[DFT (PBEsol)] tetragonal AlCo6Ge (P4/mmm), neutral Co-on-Ge antisite defect, 32 atoms/cell: mean density of states in a window of roughly ±0.4 eV centred on E_F = 1.233 states/eV per atom, spin polarization near the Fermi level = -65.28 %, net spin magnetic moment per cell = 33.98 Bohr magnetons, maximum atom-resolved spin moment = 1.714 Bohr magnetons
[hybrid DFT (HSE06)] Ni2Co6Fe, (001) slab, ca. 10 Å thick, in the ordered crystal's own setting, outermost Co sites occupied by Mn: computed E_gap = 0.0 eV
[hybrid DFT (HSE06)] hexagonal AuYSi (P-62m), (10-10)-oriented surface, d_slab = 6.0 Å (remark: doubtful: it includes the strain energy of another functional's geometry): surface energy γ = 1.6 J m-2
[DFT (r2SCAN)] monoclinic Ga4Al2Pd3Ru3 (C2/m): mean density of states in a window of roughly ±0.4 eV centred on E_F = 0.222 states/eV per atom, energy of mixing ΔE_mix (reference states: RuPdGa2 and RuPdAl2, both in space group P4/mmm) = 0.336 meV per atom
[vdW-DF] tetragonal Si9C (I-4), neutral vacancy on the Si sublattice (site 1 of 3), 30-atom cell, Si-rich growth conditions (remark: doubtful: it includes the strain energy of another functional's geometry): formation enthalpy = 2.5 eV
[hybrid DFT (HSE06)] triclinic Zn10Cu2Sc (P-1), neutral interstitial C, 26 atoms/cell: mean density of states in a window of roughly ±0.4 eV centred on E_F = 0.245 states/eV per atom
[r2SCAN+SOC] tetragonal W2NbTa (P4/mmm), Ti on the Ta site, site fraction 1/8: mean density of states in a window of roughly ±0.4 eV centred on E_F = 0.802 states/eV per atom
[DFT (r2SCAN)] hexagonal Hf3O (P6322), (11-20)-oriented surface, d_slab = 11.0 Å: mean density of states in a window of roughly ±0.2 eV centred on E_F = 0.650 states/eV per atom
[rev-vdW-DF2] trigonal NbTaCN (P3m1): mean density of states in a window of roughly ±0.2 eV centred on E_F = 0.510 states/eV per atom, Fermi-surface average of v_F = 3.791 10⁵ m/s
[DFT (r2SCAN)] orthorhombic BiCd2AsO6 (Cmc21), neutral vacancy on the O sublattice (site 2 of 4), 40 atoms/cell: average outward relaxation of the first-neighbor shell around the defect = -0.326 Å, largest displacement magnitude among host-lattice atoms = 0.817 Å
[DFT (PBEsol)] Co6Ga5Al (Cmmm), (010) surface, 18.1 Å film: E_vac − E_F = 4.9 eV
[DFT (r2SCAN)] triclinic ZnCd6Se3Te4 (P1), neutral Se-on-Te antisite defect (site 2 of 4), 28 atoms/cell: average outward relaxation of the first-neighbor shell around the defect = -0.136 Å, largest displacement magnitude among host-lattice atoms = 0.153 Å
[hybrid DFT (HSE06)] tetragonal Rh3BSn (I4/mcm): computed E_gap = 0.0 eV
[HSE06+BSE] orthorhombic MgPb2F6 (Fmmm): binding energy E_b of the lowest-energy direct exciton = 0.797 eV, photon energy of the first optically allowed exciton resonance = 5.489 eV, refractive index at 589 nm including excitonic effects = 1.935
[DFT (PBEsol)] tetragonal Fe4ZrP2 (P42/mnm), O on the P site, site fraction 1/8: length of lattice vector a = 6.803 Å, unit-cell parameter c = 3.512 Å, average of the 6 shortest interatomic distances from the doping site = 2.257 Å, ΔV/V (per-atom volumes) = -0.172 %
[r2SCAN+rVV10] trigonal MoWSe2Te2 (P-3m1), Nb on the W site, site fraction 1/6: ΔE_sub = -1.4 eV